Calculated properties

The (10-11) surface of Cu3Si2 [R-3m] (6.9 Å film) was studied in PBEsol, where its calculated band-gap energy equals 0.0 eV.

Within r2SCAN, the (11-20) surface of NiAs-type TiSe [P63/mmc] (6.7 Å film) is found to have a calculated band-gap energy of 0.0 eV.